First-principles data

SiO2 on 4H-SiC(11-20), Si atom (bonded to 3 C at 1.88 Å and 1 Si at 2.15 Å; bonded to the added Si; 6.8 Å into the 4H-SiC from the interface) at Si on C's site (charge 0; 6.8 Å into the 4H-SiC from the interface) in a stack
functional: r2SCAN ΔSCF on HSE06 geometries
remark: atoms' shifts narrowly missed their lab check; one small model of the interface; the frozen core made Si's shifts 12% too large in test molecules
core-level Si 2p binding-energy shift (relative to the same atom without the defect): -0.74 eV